Computed values

With PBEsol ΔSCF on r2SCAN+rVV10 geometries, we obtain for an N atom (in a molecule with no bond to the surface; bonded to 2 C and Si; accepting an H bond from O) of intact adsorbed SiMe3(NEt2) on amorphous SiO<sub>2</sub> surface at a coverage of 4.1 OH per nm² (coverage 0.69 per nm²) (remark: not checked against measurements; one small patch, and a learned potential made the glass; the surface is metastable, as it has a lower form; at best metastable, as a reacted form is lower) a core-level N 1s binding-energy shift (relative to N bonded to 2 C and Si in gaseous SiMe3(NEt2)) of 0.89 eV.